Relaxed structures from a DFT study of these cases:
- MoO2Cl2 adsorbed on a full inhibitor layer of pyridine (bound by pyridine → C5H4N* + H*; 2.0 per nm²) on amorphous MoO3 with 4.1 OH per nm² (a model of molybdenum's native oxide)
- the reaction O-H* + MoO2Cl2 → O-MoO2Cl* + HCl at a full inhibitor layer of pyridine (bound by pyridine → C5H4N* + H*; 2.0 per nm²) on amorphous MoO3 with 4.1 OH per nm² (a model of molybdenum's native oxide)
- the reaction [C5H4N]H* + MoO2Cl2 → [C5H4N]MoO2Cl* + HCl at a full inhibitor layer of pyridine (bound by pyridine → C5H4N* + H*; 2.0 per nm²) on amorphous MoO3 with 4.1 OH per nm² (a model of molybdenum's native oxide)
- MoO2Cl2 adsorbed on a full inhibitor layer of pyridine (bound by pyridine → C5H4N* + H*; 2.0 per nm²), less one molecule per cell, on amorphous MoO3 with 4.1 OH per nm² (a model of molybdenum's native oxide)
- the reaction O-H* + MoO2Cl2 → O-MoO2Cl* + HCl at a full inhibitor layer of pyridine (bound by pyridine → C5H4N* + H*; 2.0 per nm²), less one molecule per cell, on amorphous MoO3 with 4.1 OH per nm² (a model of molybdenum's native oxide)
- the reaction O-[C5H5N]* + MoO2Cl2 → O-MoOCl2(O[C5H5N])* at a full inhibitor layer of pyridine (bound by pyridine → C5H4N* + H*; 2.0 per nm²), less one molecule per cell, on amorphous MoO3 with 4.1 OH per nm² (a model of molybdenum's native oxide)

They can include metastable forms and reference structures, such as a clean host or a free molecule. Learned potentials proposed many of the starting structures, and made any amorphous part.

A slab (C10Cl2H16Mo25N2O77, net moment 2 μB), relaxed in r2SCAN+rVV10 with the first 43 atoms held:
132
Lattice="13 0 0 -6.5 11.2583 0 0 0 30" pbc="T T F"
O -2.151 4.494 6
O -0.95 9.185 7.229
O 8.567 1.091 7.396
Mo -2.117 4.834 7.626
O -1.539 6.527 7.747
O 6.435 5.624 7.984
O 9.152 5.327 8.115
O -0.499 4.087 8.322
O 10.257 3.019 8.43
O 5.813 8.746 8.506
O 2.169 2.164 8.592
O 3.189 4.625 8.637
Mo -1.074 8.255 8.609
O 0.763 7.199 8.722
Mo 8.963 1.84 8.828
O 2.924 8.847 8.979
O 7.749 3.328 9.081
Mo 7.602 5.463 9.164
O -2.623 8.65 9.317
O 4.824 2.537 9.488
Mo 2.947 3.269 9.6
O 0.022 9.267 9.84
O 9.829 0.616 9.915
O -0.38 1.605 9.937
O 7.693 7.056 9.885
Mo 1.635 8.255 9.87
Mo -0.291 3.282 9.985
O -5.095 9.765 10.029
O 7.378 1.193 10.089
Mo 6.277 8.704 10.109
O -2.503 11.09 10.23
Mo 6.331 2.698 10.397
O 1.331 3.843 10.587
O 6.424 4.612 10.554
O -1.199 6.78 10.633
O 5.244 7.024 10.683
O 5.21 9.742 10.908
Mo -3.538 9.984 10.949
O 9.081 5.018 10.977
O -1.529 3.874 11.064
O 2.178 7.141 11.236
O 3.85 4.557 11.278
O 2.118 9.838 11.312
O 3.018 2.055 11.483
Mo 9.023 0.243 11.658
O 9.08 2.491 11.769
Mo 4.9 5.774 11.878
O -2.674 8.612 12.001
O 5.917 2.315 12.067
Mo -1.442 7.293 12.238
Mo 9.753 4.05 12.266
O -4.105 10.89 12.343
O 7.177 8.329 12.386
O 10.368 0.197 12.646
O 0.178 7.873 12.732
O 7.644 0.507 12.923
O -1.993 5.74 12.915
O 6.161 5.17 13.016
O 3.925 6.691 13.113
Mo 2.86 1.687 13.178
Mo 2.05 7.263 13.219
O 0.981 2.053 13.388
O -1.733 3.067 13.469
O 4.519 0.611 13.646
Mo 6.237 1.364 13.763
O 8.897 4.455 13.79
O 3.5 3.074 13.895
O 1.476 5.954 14.125
Mo 7.117 8.41 14.125
O 2.326 8.587 14.254
H -1.872 5.445 14.375
Mo -0.543 2.195 14.471
O -1.91 7.887 14.454
O 6.478 2.941 14.611
O 5.736 9.292 14.681
O 11.849 0.661 14.846
Mo 6.444 4.833 14.911
O 7.081 6.741 14.851
O -4.423 9.113 14.889
O 2.334 0.708 15.008
H -2.103 10.63 14.972
O -1.902 5.097 15.319
O 6.782 0.275 15.432
H 3.537 9.554 15.352
O 9.538 2.565 15.618
O 4.987 5.001 15.683
O -2.316 10.241 15.86
H 8.354 6.815 16.001
Mo -2.552 8.236 16.01
O -0.304 2.911 16.076
Mo 9.597 4.362 16.068
H 10.043 1.932 16.189
O 7.809 4.595 16.273
O -3.72 6.727 16.335
O 3.654 9.816 16.285
Mo -4.156 11.023 16.476
C 6.95 0.65 16.646
H 1.817 7.938 16.652
O -5.956 10.833 16.811
H 2.2 10.819 16.774
H 5.217 1.892 16.88
Mo 5.424 9.829 17.006
C 2.004 6.984 17.125
O -1.301 7.856 17.083
H -0.007 6.627 17.226
H 4.128 7.088 17.18
O 6.06 8.259 17.206
N 8.044 0.161 17.298
C 6.103 1.509 17.37
N 0.921 6.236 17.414
C 3.251 6.509 17.418
O -3.818 9.212 17.434
O 10.986 1.469 17.482
O 2.933 0.822 17.636
O 10.239 4.095 17.649
H -4.613 8.727 17.697
C 0.983 5.013 17.988
C 3.362 5.24 17.996
Mo -1.179 2.749 18.232
H 4.346 4.848 18.22
O -0.14 4.458 18.287
C 2.248 4.481 18.27
C 8.357 0.472 18.575
O 4.941 10.248 18.564
C 6.403 1.824 18.674
H 2.302 3.494 18.705
H 9.273 0.035 18.952
Cl 0.54 1.589 19.195
H 5.74 2.475 19.23
C 7.55 1.309 19.295
H 7.811 1.563 20.311
Cl 10.797 2.894 20.28

A slab (C10Cl2H16Mo25N2O77), relaxed in r2SCAN+rVV10 with the first 43 atoms held:
132
Lattice="13 0 0 -6.5 11.2583 0 0 0 30" pbc="T T F"
O -2.151 4.494 6
O -0.95 9.185 7.229
O 8.567 1.091 7.396
Mo -2.117 4.834 7.626
O -1.539 6.527 7.747
O 6.435 5.624 7.984
O 9.152 5.327 8.115
O -0.499 4.087 8.322
O 10.257 3.019 8.43
O 5.813 8.746 8.506
O 2.169 2.164 8.592
O 3.189 4.625 8.637
Mo -1.074 8.255 8.609
O 0.763 7.199 8.722
Mo 8.963 1.84 8.828
O 2.924 8.847 8.979
O 7.749 3.328 9.081
Mo 7.602 5.463 9.164
O -2.623 8.65 9.317
O 4.824 2.537 9.488
Mo 2.947 3.269 9.6
O 0.022 9.267 9.84
O 9.829 0.616 9.915
O -0.38 1.605 9.937
O 7.693 7.056 9.885
Mo 1.635 8.255 9.87
Mo -0.291 3.282 9.985
O -5.095 9.765 10.029
O 7.378 1.193 10.089
Mo 6.277 8.704 10.109
O -2.503 11.09 10.23
Mo 6.331 2.698 10.397
O 1.331 3.843 10.587
O 6.424 4.612 10.554
O -1.199 6.78 10.633
O 5.244 7.024 10.683
O 5.21 9.742 10.908
Mo -3.538 9.984 10.949
O 9.081 5.018 10.977
O -1.529 3.874 11.064
O 2.178 7.141 11.236
O 3.85 4.557 11.278
O 2.118 9.838 11.312
O 2.894 2.1 11.559
Mo 9.025 0.241 11.66
O 9.047 2.461 11.683
Mo 4.928 5.749 11.898
O -2.659 8.614 12.005
O 5.954 2.366 12.078
Mo 9.708 4.021 12.23
Mo -1.464 7.253 12.251
O -4.123 10.922 12.323
O 7.303 8.293 12.352
O 10.34 0.188 12.692
O 0.186 7.804 12.715
O 7.615 0.483 12.881
O -2.031 5.714 12.944
O 6.114 5.106 13.084
O 3.899 6.644 13.107
Mo 2.5 1.733 13.229
Mo 1.992 7.09 13.192
O 0.752 2.212 13.443
O 11.119 2.896 13.389
O 4.57 0.669 13.621
Mo 6.2 1.324 13.748
O 8.763 4.387 13.657
O 1.415 5.636 13.842
O 3.267 2.997 14.091
Mo 7.263 8.346 14.098
O -1.752 7.885 14.44
O 2.217 8.244 14.437
H -1.324 5.222 14.515
O 6.645 2.836 14.623
O 5.851 9.234 14.629
Mo -0.82 2.462 14.688
O 7.275 6.68 14.773
O -4.286 9.059 14.838
O 2.229 0.552 14.892
Mo 6.842 4.744 14.94
H -2.067 10.669 14.888
O 12.079 0.672 15.041
H 3.087 9.52 14.977
O 6.802 0.226 15.338
O -1.27 4.636 15.298
H 2.417 4.047 15.446
O 3.411 10.249 15.566
O 5.452 4.903 15.846
O -2.222 10.319 15.795
Mo -2.272 8.333 16.02
O 10.591 2.654 16.057
O 0.476 2.752 16.194
O 8.224 4.484 16.239
N 2.033 4.403 16.331
Mo 5.111 10.499 16.304
H 3.418 5.931 16.374
O -3.342 6.678 16.354
Mo -4.189 10.922 16.422
Mo 10.076 4.597 16.461
C 6.88 0.545 16.585
H 8.727 6.843 16.639
H 10.457 1.914 16.673
H 2.104 10.733 16.685
H 5.149 1.799 16.779
O -5.92 10.578 16.751
C 0.975 3.744 16.862
C 2.577 5.499 16.896
O -0.939 8.051 16.997
O 5.112 8.893 17.221
N 7.931 0.009 17.26
C 5.994 1.365 17.296
O -3.598 9.19 17.38
O 11.117 0.321 17.52
O 2.772 0.819 17.556
O 7.397 7.634 17.632
H -4.401 8.633 17.617
C 0.494 4.162 18.103
O -2.534 4.595 18.075
C 2.079 5.979 18.079
O 5.13 6.28 18.398
H -0.321 3.61 18.547
H 2.518 6.859 18.527
C 8.153 0.205 18.576
C 6.209 1.584 18.639
Mo 5.916 7.747 18.571
C 1.033 5.287 18.692
H 2.527 10.973 18.986
H 5.521 2.214 19.189
C 7.295 0.994 19.298
H 0.636 5.634 19.638
Cl 4.412 9.065 19.916
H 7.471 1.152 20.351
Cl 7.095 7.524 20.551
